First-principles data

Compound, Symmetry, System, Theory, Remark, Result
a-InGaZnO (In:Ga:Zn = 2:1:2), -, "28 In atoms, defect-free, quenched sample 1", r2SCAN with semicore states, "such values missed their lab check, which had only other elements; a learned potential made the glass", average magnitude of the ¹¹⁵In quadrupole coupling constant C_Q over all In atoms 226 MHz; average magnitude of C_Q(¹¹⁵In) for the 16 In atoms bonded to 5 O 231 MHz; average magnitude of C_Q(¹¹⁵In) for the 9 In atoms bonded to 6 O 216 MHz
reaction Ru(C2H5)Cp(CO)2* → Ru(C2H4)Cp(CO)2* + H* on Ru(0001) precovered with 5.0 O per nm², -, 1.59 nm² cell, harmonic transition-state theory on r2SCAN+rVV10//rev-vdW-DF2, "the same calculation in rev-vdW-DF2 missed its lab check on clean surfaces' barriers; may be too fast, as any rise to the separated fragments isn't counted", "log10 of the forward rate constant in s⁻¹ at 200 °C 4.8; log10 of the forward rate constant in s⁻¹ at 300 °C 6.1; log10 of the forward rate constant in s⁻¹ at 400 °C 6.9; log10 of the reactive sticking probability at 300 °C, assuming no blocking by the layer 0.0"
"NH₂/OH/NH-terminated amorphous Si₂N₂O (1.7, 3.4 and 3.4 groups/nm², respectively)", -, "reaction O-H* + HfCl4 → O-HfCl3* + HCl, 1.18 nm² cell", r2SCAN+rVV10, not checked against measurements; its edge-sharing tetrahedra may be unusually reactive; one patch of a glass that a learned potential made; the slab has a lower form, E(separated products) − E(separated reactants) -0.35 eV
reaction Ni(iPr-dad)* → Ni* + iPr-dad* on Ni-terminated δ-Ni2Si(100) (axes b < a < c), -, "iPr-dad: 1,4-diisopropyl-1,4-diazabutadiene", rev-vdW-DF2, an earlier saddle may be higher, "Ni-C separation at the saddle point for the dissociating bond 2.92 angstrom; absolute value of the transition-state imaginary frequency, frozen slab 41 cm^-1; Bader charge on the adsorbate in the transition state (net) -0.38 e; E_ZPE(TS) − E_ZPE(IS) 0.02 eV"
electron ionization of gaseous Co(CO)(NO)(PH₃) with neutral loss of Co(CO)(NO) to leave PH₃⁺ and 2 free electrons, -, -, r2SCAN-D4//ωB97X-D3(BJ), not checked against measurements, minimum energy thermochemically required for the reaction at 0 K 11.11 eV
"indium zinc oxide (amorphous, 1 In per 5 Zn)", -, "Zn atom (bonded to 4 O; 3.57 Å from the defect) at interstitial H (charge +1; as a hydroxyl; nearest metals Zn at 2.4 Å, Zn at 2.5 Å, Zn at 2.6 Å, Zn at 2.6 Å and Zn at 2.7 Å)", LAK on r2SCAN geometries, such values missed their lab check; a learned potential made the glass; includes a lasting rearrangement of the glass, nuclear quadrupole coupling constant C_Q of ⁶⁷Zn 9.1 MHz
the gas-phase ligand exchange MoH2Cp2 + Zn(C2H5)2 → MoH(C2H5)Cp2 + ZnH(C2H5), -, -, ωB97X-D3(BJ), -, 298 K reaction entropy at 1 bar -21.7 J/(mol K); ZPE correction to ΔH_rxn 0.9 kJ mol⁻¹
Cu, Fm-3m, "free-standing 0.72 nm thick (100) film, 4 atomic layers, 300 K, current along [001]", r2SCAN, not checked against measurements, "ballistic conductance per unit width G/W 10.4 G₀/nm; specific ballistic conductance G_b/A 1.12 ×10¹⁵ S/m²; ballistic conductance per unit area relative to bulk 1.01; relative conductivity σ/σ_bulk (constant-τ approximation, same τ for both) 0.932"
gas-phase dissociative ionization e⁻ + GeH2(PMe3) → GeH(PMe3) + H⁺ + 2 e⁻, -, -, B2GP-PLYP-D3(BJ)//ωB97X-D3(BJ), not checked against measurements, minimum energy thermochemically required for the reaction at 0 K 16.45 eV
a free-standing (101) film of 8 cation layers cut from polar orthorhombic (Pca21) HfO2, -, "polar axis c, with 1 × (F⁻ added on the positive face and O replaced by F on the negative face) per 36 Å² cell", r2SCAN+rVV10, not checked against measurements, average cation Bader charge in cation layer 1 (counted from the positive polar surface) 2.61 e; average cation Bader charge in cation layer 2 (counted from the positive polar surface) 2.65 e; average cation Bader charge in cation layer 3 (counted from the positive polar surface) 2.67 e; average cation Bader charge in cation layer 4 (counted from the positive polar surface) 2.66 e; average cation Bader charge in cation layer 5 (counted from the positive polar surface) 2.66 e; average cation Bader charge in cation layer 6 (counted from the positive polar surface) 2.66 e
orthorhombic Ni₅Al₃, No. 65, with the a axis shorter than b, PBEsol + Boltzmann transport, the same calculation in r2SCAN missed its lab check, "λ_a at 295 K, electron mean free path from (ρλ)_a/ρ_ph,a 9.56 nm; phonon-limited electron mean free path at 295 K along the b axis, calculated as ρλ divided by the phonon-limited resistivity 9.49 nm; electron mean free path λ along c at 295 K, from the ρλ product and the phonon-limited resistivity 9.65 nm; λ_e along a (current-weighted, T = 295 K) 10.8 nm; current-weighted average electronic mean free path in the b direction at 295 K 10.5 nm; c-axis electron mean free path at 295 K (current-weighted average) 10.5 nm"
the gas-phase dissociative electron attachment e⁻ + BHFCl → BHF + Cl⁻, -, -, CCSD(T)//ωB97X-D3(BJ), not checked against measurements, minimum energy thermochemically required for the reaction at 0 K 1.76 eV
amorphous SiO2 with 4.1 OH per nm², -, "reaction O-[C4H12NSi]* + MoF6 → O-MoF5* + [C4H12NSi]F at a full inhibitor layer of bis(dimethylamino)dimethylsilane (bound by SiMe2(NMe2)2 + H* → SiC4H12N* + C2H7N; 2.1 per nm²), less one molecule per cell,, 1.45 nm² cell, gas at 10 Pa", transition-state theory on optB88-vdW//r2SCAN+rVV10, not checked against measurements; its electronic state is in doubt; one patch of a glass that a learned potential made; the reference layer relaxed to a lower form; the slab has a lower form; with estimated vibrations, "log10 of the net turnover frequency in s⁻¹ at 250 °C, neglecting competing reactions -14.4; log10 of the net turnover frequency in s⁻¹ at 400 °C, neglecting competing reactions -11.1; log10 of the net turnover frequency in s⁻¹ at 550 °C, neglecting competing reactions -8.9"
isolated Ag adatom at a close-packed step edge of Mo(110), -, -, PBEsol, -, ΔE(terrace → step foot) -0.475 eV
C, Fd-3m, "vacancy on C's site, charge +2, no free-carrier scattering, 1e20 defects/cm³, 300 K, relaxation-time approximation", r2SCAN + T-matrix and Boltzmann transport, this method missed its lab check on dopants that give free carriers; a lower structure may have been missed; this charge state may not be the stable one, cut-off frequency below which phonon modes account for 50% of the lattice heat conduction 5.4 THz; Λ_ph at 50% cumulative κ_ph 1400 nm
hexagonal LiYGa₄, No. 187, r2SCAN structure, LAK + Boltzmann transport with a constant mean free path, the same calculation in r2SCAN missed its lab check; the mean Hall coefficient's sign depends on the scattering that is assumed, "normal Hall coefficient at 295 K (low field along a, negative for n-type conduction) -47.8 ×10⁻¹⁰ m³/C; low-field ordinary Hall coefficient R_H at 295 K for B ∥ c 11.4 ×10⁻¹⁰ m³/C; direction-averaged ordinary low-field Hall coefficient R_H at 295 K (negative for electrons) -28.1 ×10⁻¹⁰ m³/C"
gas-phase dissociative electron attachment e⁻ + Si(CH2Ph)F3 → Si(CH2Ph)F2⁻ + F, -, -, r2SCAN-D4//ωB97X-D3(BJ), not checked against measurements, minimum energy thermochemically required for the reaction at 0 K 5.07 eV
gaseous SnH(NH2)2, -, name: diamidohydridotin, PBE0-D3(BJ)//ωB97X-D3(BJ), not checked against measurements, ionization energy without geometry relaxation 7.48 eV; adiabatic IP 6.65 eV; vertical electron affinity 1.03 eV; adiabatic electron affinity (EA_a) 1.75 eV; vertical electron detachment energy of the anion 2.50 eV
wurtzite GaN doped with 16.7% Lu on the cation sites, -, "stress-free, one quasi-random Ga40Lu8N48 cell", r2SCAN+rVV10, -, "volume/cation 24.14 Å^3; ratio of the c to the a lattice parameter 1.601; mean dimensionless internal parameter, u 0.3812"
CH₃NCH₂_ads on tungsten (110), -, -, optB88-vdW//rev-vdW-DF2, the same calculation in rev-vdW-DF2 missed its lab check, "adsorption energy ΔE_ads (exothermic negative) -2.71 eV; ΔE_form with CH₄, NH₃ and H₂ gases as the energy reference 0.34 eV"
monoclinic ordered Sc₀.₁₂₅Al₀.₈₇₅N, No. 8, "Sn-for-Al substitution (Sn_{Al}), an ordered alloy, on the 2a site with 4 N neighbours at a mean 1.91 Å", r2SCAN, -, Bader charge of the Sn atom in charge state +1 2.03 e; Bader charge of the Sn atom in charge state 0 1.51 e; Bader charge of the Sn atom in charge state -1 1.08 e; Bader charge of the Sn atom in charge state -2 0.58 e
Si(100)-(2×1) with the dangling bond of each dimer atom saturated by H, -, "band of the C-C stretch of CH3 bonded to C (mixed with the rock of CH3 bonded to N; rock of CH3 bonded to C; one mode per cell) at the reacting site after the step Si-H* + Hf(NEtMe)4 → Si-NEtMe* + HfH(NEtMe)3, 1.2 nm² cell", r2SCAN+rVV10, the product may have lower forms, average length of the stretching bonds 1.521 angstrom; Cartesian IFC between the bonded atoms in the bond direction 18.2 eV/Å²; contribution of the assigned motion to the band 20 %
4H-SiC, -, "P–vacancy defect pair (P_{Si}–Va_{Si}), 4H polytype, charge -2, spin 1/2, on the hexagonal site of Si and the quasi-cubic site of Si, about C1 symmetry, nucleus: Si with 4 C at 1.83 to 1.91 Å, 1.83 Å from the atom with the most spin, the higher in isotropic coupling's size of 2 such", HSE06, -, Voronoi atomic spin population ρ 0.014 electrons; s-projected spin magnetization within the atom's PAW sphere -0.003 electrons; p-projected spin magnetization within the atom's PAW sphere -0.007 electrons; integrated d spin density inside the atomic PAW sphere 0.012 electrons
gaseous Hf(NMe2)3(OiPr), -, name: tris(dimethylamido)(isopropoxo)hafnium, ωB97X-D3(BJ), -, centre-to-ligand Hf–N distance 2.045 angstrom; Hf-O internuclear distance 1.952 angstrom; narrowest N–Hf–N angle 107 °; maximum N–Hf–N valence angle 109 °; smallest N–Hf–O bond angle 110 °; maximum N–Hf–O valence angle 112 °
first transition state in the aqueous cleavage of the Si-Si bond of SiH2(OH)-Si(GeH3)3 (a cluster model of SiGe) by OH⁻, -, "3 further explicit waters, etchant at 1 mol/L, associative path; at this point: Si-O forms", ωB97M-V/SMD//B3LYP-D4, -, "Si(central)–Si(leaving) Wiberg index 0.93; IAO charge on the central Si atom 0.91 e; IAO partial charge of the leaving silicon atom -0.08 e; WBI(Si–O, forming) 0.13"
polar orthorhombic (Pca21) Hf0.5Zr0.5O2 with Ti on 6.25% of the cation sites, -, "(111) film at +2% biaxial strain, one quasi-random Hf15Zr15Ti2O64 cell, lowest unconstrained path found for polarization reversal in 32 formula units", r2SCAN, not checked against measurements, barrier height for polarization switching 32.8 meV per formula unit
the fourth intermediate in the aqueous cleavage of the Si-N bond of Si(NHSiH3)(NH2)2-NHSiH3 (a cluster model of silicon nitride) by HF2⁻, -, "3 further explicit waters, etchant at 1 mol/L, associative path; at this point: adduct", B3LYP-D4/C-PCM, -, silicon–nitrogen separation along the bond to the leaving group 1.739 angstrom; interatomic distance between Si and F in the new bond 1.726 angstrom; bond angle between the newly attached and departing groups 91 °
amorphous InGaZnO4 (cooled at 270 K/ps), -, "Zn atom (bonded to 4 O; 3.17 Å from the defect) at interstitial H (charge +1; as a hydroxyl; nearest metals In at 2.6 Å, In at 2.7 Å, In at 2.8 Å, Ga at 2.8 Å and Zn at 2.9 Å)", LAK on r2SCAN geometries, "such values missed their lab check; a learned potential made the glass; includes a lasting rearrangement of the glass; the sign means little, as η is near 1", nuclear quadrupole coupling constant C_Q of ⁶⁷Zn -18.5 MHz
"Si0.5Ge0.5(100)-(2×1), with one F on each dimer atom", -, "etch step (*Ge)GeF3 → *GeF + GeF2(g) (GeF2 leaving; once the site has reacted with 2 F2), 1.22 nm² cell", r2SCAN+rVV10, one random arrangement of the alloy, product-state length of the new Ge-F bond 1.78 angstrom
the gas-phase dissociative electron attachment e⁻ + SiH2(OH) → SiH2 + OH⁻, -, -, CCSD(T)//ωB97X-D3(BJ), not checked against measurements, minimum energy thermochemically required for the reaction at 0 K 2.44 eV
bare C54-TiSi2(001), -, "C atom (bonded to 2 H, C and Zn, and to Ti of the surface; one of 2 alike) of intact adsorbed ZnEt2, coverage 0.64 per nm²", r2SCAN on r2SCAN+rVV10 geometries, "the thin slab distorts; the surface is metastable, as it has a lower form", ground-state Bader charge of C -0.30 e; q_Bader(C) with the core hole (hole charge included) -1.13 e; extra electrons in the adsorbate's Bader volumes with the core hole relative to the ground state (overestimate of charge transfer) 0.51
Mg substituting for one Ni atom at a depth of 0.7 Å in Si-terminated NiSi₂(111), -, Mg relaxes off the site, BEEF-vdW on rescaled rev-vdW-DF2 geometries, "the same calculation in rev-vdW-DF2 missed its lab check on pure metals; reference state: metastable, as a structure with a displaced host atom lies lower", energy of the impurity at this site relative to the same kind of site 3.8 Å deep (negative means more stable here) -1.97 eV